| Compound | Space group | Case | Functional | Density of states within about 0.4 eV of the Fermi energy [states/eV per atom] |
|---|---|---|---|---|
| Cu2GeS3 | Imm2 | tin replacing germanium (SnGe), substituted fraction x = 1/5 | PBEsol | 0.135 |